DFT results

(101)-oriented α-cristobalite SiO2 with a single-silanol surface concentration of 4.9 × 10¹⁴ cm⁻², C atom (bonded to 3 H and N; one of 6 alike) of intact adsorbed Al(NMe2)3, coverage 0.61 per nm²; r²SCAN ΔSCF on r²SCAN+rVV10 geometries (remark: not checked against measurements; at best metastable, as a reacted form is lower); C 1s XPS chemical shift from C bound to 3 H and one N in gas-phase Al[N(CH3)2]3: -0.20 eV; initial-state part of the C 1s shift (relative to C bonded to 3 H and N in gaseous Al(NMe2)3): 0.46 eV; final-state (screening) part of the C 1s shift (relative to C bonded to 3 H and N in gaseous Al(NMe2)3): -0.66 eV
amorphous HfO2 with a surface OH density of 6.7 nm⁻², C atom (bonded to H, O and C, and to O of the surface) of intact adsorbed butanal, coverage 0.84 per nm²; r²SCAN ΔSCF on r²SCAN+rVV10 geometries (remark: not checked against measurements; one small patch, and a learned potential made the glass; a bond of the surface opens); core-level C 1s binding-energy shift (relative to C bonded to H, O and C in gaseous butanal): -1.34 eV; initial-state part of the C 1s shift (relative to C bonded to H, O and C in gaseous butanal): 0.42 eV; final-state (screening) part of the C 1s shift (relative to C bonded to H, O and C in gaseous butanal): -1.76 eV
dimerized Si(100) (2×1) with a monolayer of Cl, one on each dimer atom, C atom (in C7H6O; bonded to H, O and C, and to Si of the surface) of reacted benzaldehyde (inserted into a surface Si-Si bond), coverage 0.85 per nm²; r²SCAN ΔSCF on r²SCAN+rVV10 geometries (remark: not checked against measurements; other products may be lower); core-level C 1s binding-energy shift (relative to C bonded to H, O and C in gaseous benzaldehyde): -2.05 eV; initial-state part of the C 1s shift (relative to C bonded to H, O and C in gaseous benzaldehyde): 0.33 eV; final-state (screening) part of the C 1s shift (relative to C bonded to H, O and C in gaseous benzaldehyde): -2.38 eV
Ru(0001)-p(2×2)-O (θ = 1/4, hcp sites), C atom (bonded to 3 H and N; C-N 1.42 Å; one of 2 alike) of intact adsorbed HfCp(NMe2)3, coverage 0.99 per nm²; PBEsol ΔSCF on r²SCAN+rVV10 geometries (remark: not checked against measurements); work-function-corrected C 1s BE shift (adsorbate-free surface Φ added) relative to C coordinated to 3 H and one N in tris(dimethylamino)cyclopentadienylhafnium vapor: -0.47 eV
amorphous Al2O3 with 7.2 F atoms/nm², C atom (bonded to 3 H and C; one of 2 alike) of intact adsorbed iPrOH, coverage 0.90 per nm²; HSE06 ΔSCF on r²SCAN+rVV10 geometries (remark: not checked against measurements; one small patch, and a learned potential made the glass; the surface is metastable, as it has a lower form); core-level C 1s binding-energy shift (relative to C bonded to 3 H and C in gaseous iPrOH): 0.81 eV